Calculated properties

triclinic Eu(H2PO4)2·H2O (P-1) by r2SCAN+rVV10 shifted to the HSE06 gap => long-wavelength index of refraction 1.53, high-frequency relative permittivity 2.33, refractive index at a wavelength of 589 nm 1.54, optical anisotropy Δn in the long-wavelength limit 0.035, birefringence at a wavelength of 589 nm 0.035, optical absorption edge at 1 μm⁻¹ (direct transitions only) 4.78 eV
Sr2AcCoO5 (I4/mcm) by r2SCAN+U shifted to the HSE06 gap => long-wavelength index of refraction 2.01, high-frequency relative permittivity 4.02, refractive index at a wavelength of 589 nm 2.07, optical anisotropy Δn in the long-wavelength limit 0.014, birefringence at a wavelength of 589 nm 0.010, optical absorption edge at 1 μm⁻¹ (direct transitions only) 3.26 eV
monoclinic Cs3AsTe3 (C2/m) by r2SCAN+rVV10 shifted to the HSE06 gap => long-wavelength index of refraction 2.22, high-frequency relative permittivity 4.92, refractive index at a wavelength of 589 nm 2.56, optical anisotropy Δn in the long-wavelength limit 0.270, birefringence at a wavelength of 589 nm 0.579, optical absorption edge at 1 μm⁻¹ (direct transitions only) 1.94 eV
rhombohedral SrBi2SnS6 (R3) by r2SCAN+rVV10 shifted to the HSE06 gap => long-wavelength index of refraction 2.93, high-frequency relative permittivity 8.61, refractive index at a wavelength of 589 nm 3.55, optical anisotropy Δn in the long-wavelength limit 0.055, birefringence at a wavelength of 589 nm 0.094, optical absorption edge at 1 μm⁻¹ (direct transitions only) 2.16 eV